## otherwise H-covered Si(001)-(2×1) with SB steps (nonrebonded), reaction SiH3CH3(g) → SiH3* + CH3* (dissociative adsorption) at two neighbouring atoms of a step's edge (bare Si and bare Si), 4.73 nm² cell
transition-state theory on HSE06-D3(BJ)//r2SCAN+rVV10 results
remark: r2SCAN+rVV10 missed its lab check on barriers; a spin crossing wasn't calculated
log10 of the rate of crossing the barrier in s⁻¹ (from the gas at 1 Torr, per free site, 400 °C): -3.5
log10 of the rate of crossing the barrier in s⁻¹ (from the gas at 1 Torr, per free site, 600 °C): -2.2
log10 of the rate of crossing the barrier in s⁻¹ (from the gas at 1 Torr, per free site, 800 °C): -1.4
log10 of the rate of crossing the barrier in s⁻¹ (from the gas at 1 Torr, per free site, 1000 °C): -0.8
log10 of the rate constant of crossing the barrier in s⁻¹ (from the adsorbed state, 400 °C): 3.5
log10 of the rate constant of crossing the barrier in s⁻¹ (from the adsorbed state, 600 °C): 5.2

## amorphous SiO₂ with a surface OH concentration of 4.1 × 10¹⁴ cm⁻², etch step (*O)2Si(OH)2 + H2O(g) → (*O)Si(OH)3 + *OH (H2O breaking the Si-O back bond; once the site has reacted with 1 H2O), at the Si that starts bonded to O at 1.61, O at 1.63, O at 1.63 and O at 1.63 Å, whose 1.63 Å bond breaks, 1.45 nm² cell
transition-state theory on RPBE//r2SCAN+rVV10 results
remark: r2SCAN+rVV10 missed its lab check on barriers; one patch of a glass that a learned potential made; one site of one small amorphous model; the surface is metastable, as it has a lower form
log10 of the rate of crossing the barrier in s⁻¹ (from the gas at 1 Torr, per free site, 250 °C): -13.1
log10 of the rate of crossing the barrier in s⁻¹ (from the gas at 1 Torr, per free site, 600 °C): -7.2
log10 of the rate constant of crossing the barrier in s⁻¹ (from the adsorbed state, 25 °C): -18.4
log10 of the rate constant of crossing the barrier in s⁻¹ (from the adsorbed state, 250 °C): -5.4
log10 of the rate constant of crossing the barrier in s⁻¹ (from the adsorbed state, 600 °C): 1.5

## clean Si(001)-(2×1) with a top layer of Ge, reaction SiH2Cl2(g) → SiHCl2* + H* (dissociative adsorption) at the two atoms of one dimer (bare Ge and bare Ge), 2.36 nm² cell
transition-state theory on rev-vdW-DF2//r2SCAN+rVV10 results
remark: r2SCAN+rVV10 missed its lab check on barriers
log10 of the rate of crossing the barrier in s⁻¹ (from the gas at 1 Torr, per free site, 400 °C): -0.4
log10 of the rate of crossing the barrier in s⁻¹ (from the gas at 1 Torr, per free site, 600 °C): 0.1
log10 of the rate of crossing the barrier in s⁻¹ (from the gas at 1 Torr, per free site, 800 °C): 0.5
log10 of the rate of crossing the barrier in s⁻¹ (from the gas at 1 Torr, per free site, 1000 °C): 0.7
log10 of the rate constant of crossing the barrier in s⁻¹ (from the adsorbed state, 400 °C): 7.5
log10 of the rate constant of crossing the barrier in s⁻¹ (from the adsorbed state, 600 °C): 8.5

## β-Si3N4(10-10) with 4.5 NH2 and 4.5 NH per nm², etch step (*N)3Si(NH2) + HF(g) → (*N)2SiF(NH2) + *NH (HF breaking the Si-N back bond, with a neighbouring group of the surface as the proton's relay), 1.32 nm² cell
transition-state theory on r2SCAN+rVV10 results
remark: this method missed its lab check on barriers
log10 of the rate of crossing the barrier in s⁻¹ (from the gas at 1 Torr, per free site, 250 °C): -6.9
log10 of the rate of crossing the barrier in s⁻¹ (from the gas at 1 Torr, per free site, 600 °C): -3.0
log10 of the rate constant of crossing the barrier in s⁻¹ (from the adsorbed state, 25 °C): -19.2
log10 of the rate constant of crossing the barrier in s⁻¹ (from the adsorbed state, 250 °C): -5.4
log10 of the rate constant of crossing the barrier in s⁻¹ (from the adsorbed state, 600 °C): 1.9